* LaRuPtSi₂ (lanthanum ruthenium platinum silicide) [P4/nmm, #129]: PBEsol energy of formation -1.04 eV/atom
* CdCr2TiO6 [R3]: PBEsol energy of formation -2.11 eV/atom
* Ta₂NbW₂Si₄ (tantalum niobium tungsten silicide) [C2/m, #12]: PBEsol energy of formation -0.32 eV/atom
* As10Te3 [R-3m]: SG4 (remark: doubtful: it includes the strain energy of another functional's geometry) energy of formation 0.03 eV/atom
* C8O4Se2 [Pnnm]: PBEsol+D3(BJ) (remark: doubtful: it includes the strain energy of another functional's geometry) energy of formation 0.02 eV/atom
* intermetallic Ca₂MgPd₄Ga₃ [P4̄m2, #115]: HSE06 (remark: doubtful: it includes the strain energy of another functional's geometry) energy of formation -0.82 eV/atom
* CrFe₃S₆ (chromium iron sulfide) [R3̄, #148]: N12 (remark: doubtful: it includes the strain energy of another functional's geometry) energy of formation -0.44 eV/atom
* FeCo₅Ge₂ (iron cobalt germanide) [I4/mmm, #139]: PBEsol energy of formation -0.05 eV/atom
* intermetallic Nb₆Mo₅Al [Immm, #71]: PET-OMat-S (machine-learned potential) energy of formation -0.13 eV/atom
* intermetallic Ti₃MoCu₂ [P3̄m1, #164]: MS-PBEl (remark: doubtful: it includes the strain energy of another functional's geometry) energy of formation -0.11 eV/atom
* Hg₂MgS₂Se [Cmc2₁, #36]: LDA (remark: doubtful: it includes the strain energy of another functional's geometry) energy of formation -0.68 eV/atom
* LaSc2ZnN [P4/mmm]: MACE-MPA-0 (machine-learned potential) energy of formation -0.80 eV/atom